Simulation summary

When CuCl (F-43m) is measured, the band gap is 3.3 eV (approximate). When copper(I) chloride in Fm$\bar{3}$m is calculated with GW (G0W0@LDA), the calculated band gap is 1.64 eV. When CsHgBr$_3$ in Pm$\bar{3}$m (ε = -3% along [111], all other strain components zero) is calculated with PET-MAD-S 1.6 (machine-learned potential), the energy relative to the unstrained cell is 4.242 meV/atom and the uniaxial stress, positive in tension is -1.342 GPa.